DFT results

| Formula | System | Theory | Remark | Lower end of the band's harmonic frequency range [cm^-1] | ν̃_harm of the band's highest-wavenumber component [cm^-1] | Harmonic IR band position for out-of-plane polarization [cm^-1] | Band position (harmonic, electric vector parallel to the surface) [cm^-1] |
|---|---|---|---|---|---|---|---|
| a-InGaZnO$_4$ terminated by OH at an areal density of 6.9 nm⁻² | band of the rock of CH3 bonded to Al (the higher in wavenumber of 2 such; 2 modes per cell) at the reacting site before the step O-H* + O-AlMe2* → (O)2AlMe* + CH4 (earlier: AlMe3 monomer binds at O-H and loses Me as CH4), 1.2 nm² cell | r2SCAN+rVV10 | such values missed their lab check in r2SCAN+rVV10; one small patch, and a learned potential made the glass; noisy force constants | 695 | 708 | 708 | 701 |